Computed values

TaAg (Cmme) | MACE-MPA-0 (machine-learned potential) | bulk modulus K: 129 GPa
Sr$_{2}$Mg$_{2}$ZnHg$_{3}$Si$_{4}$ (P1) | DFT-PBEsol | theoretical bandgap: 0.0 eV
Ti2VSSe5 (P3m1), +4.5% shear strain between [11-20] and [1-100] | HSE06+D3(BJ) | magnetization M: 0.1 μB/atom
GaB3N4 (Imm2) | r2SCAN+D3(BJ) | cell volume per atom: 10 Å^3/atom
Zn4S2SeTe (Pm), -2.4% biaxial strain in the (001) plane | DFT-PBEsol | hole effective mass m$_{h}$* harmonically averaged over directions: 0.283 mₑ | E$_{strained}$ − E$_{unstrained}$: 9.648 meV/atom | direction-averaged in-plane stress σ$_{ip}$ (positive for tension): -2.949 GPa
In2PSb (P-4m2), at 1.5 GPa | MACE-MPA-0 (machine-learned potential) | cell volume per atom: 24 Å^3/atom
Co$_{5}$B$_{2}$ (C2/c) | DFT-r2SCAN (remark: doubtful; without LO-TO splitting) | maximum zone-center phonon frequency (no LO-TO splitting): 628 cm-1
V$_{5}$Al$_{4}$ (I4/mmm), ε$_{biax}$ = -0.5% in the (110) plane | DFT-PBEsol | cell volume per atom: 14 Å^3/atom
Cr$_{2}$MoVN$_{4}$ (P$\bar{6}$m2), ε$_{biax}$ = -2.25% in the (0001) plane | DFT-PBEsol | cell volume per atom: 8 Å^3/atom
CdZnSiO$_{4}$ (P2/m) | DFT-r2SCAN | median ħω of optical transitions: 10.40 eV
SnZnSeTe (R3m) | r2SCAN+rVV10 | cell volume per atom: 29 Å^3/atom
BaMgAg (P4/nmm) | r2SCAN+rVV10 | density of states N(E) averaged over approximately E$_{F}$ ± 0.2 eV: 0.785 states/eV per atom